Simulation summary

ordered Mg0.5Zn0.5Se (space group P-4m2), Li-on-Mg substitution, ordered structure, atoms exchanged with the bulk elements by rev-vdW-DF2 with HSE06 band edges (remark: not checked against measurements) => formation energy with Fermi level in mid gap 0.79 eV, most stable charge with Fermi level in mid gap -1 e
bare (-111) surface of monoclinic HfO2, C atom (in C12H10Co2O6; bonded to O and Co; one of 4 alike) of reacted dicobalt hexacarbonyl tert-butylacetylene (rearranged), adsorbed at a surface density of 0.76 × 10¹⁴ per cm² by r2SCAN on r2SCAN+rVV10 geometries (remark: other products may be lower; less sure, as electrons probably drifted into a level that the hole pulls down) => Bader charge of C (with the core hole, counting its charge) 0.52 e, adsorbate's gain of Bader electrons with the core hole (which overstates the charge transfer) 0.21